DFT results

Task: estimate the OFR2 result for Ca₂Au₂AsP [P3m1, No. 156] (remark: doubtful).
Answer: atomic volume 21.1 Å^3/atom

Task: estimate the r²SCAN result for Ga3AlNAs3 [Pm] (-0.5% biaxial strain in the (001) plane).
Answer: atomic volume 19.0 Å^3/atom

Q: What does rVV10 give for BiSbSeTe2 [P2/m] (+0.75% uniaxial strain along [010])?
A: The atomic volume is 33.2 Å^3/atom.

Q: What does PBEsol give for Hf₃TiPb₂ [Fmm2, No. 42]?
A: The atomic volume is 21.9 Å^3/atom.

Q: What does PBEsol give for Fr6Se2IBr [P-6m2] (-2% biaxial strain in the (0001) plane)?
A: The atomic volume is 54.9 Å^3/atom.

Task: estimate the r²SCAN result for Zn₂SnTe₄ [P-42m, No. 111].
Answer: atomic volume 32.2 Å^3/atom

Task: estimate the HSE06 result for In3AlGa3SbAs6 [Cm].
Answer: atomic volume 26.0 Å^3/atom

Task: estimate the rigid-ion Morse (force field) result for SiGeO₄ [P1, No. 1] ((100) in-plane biaxial strain of -0.5%).
Answer: atomic volume 13.3 Å^3/atom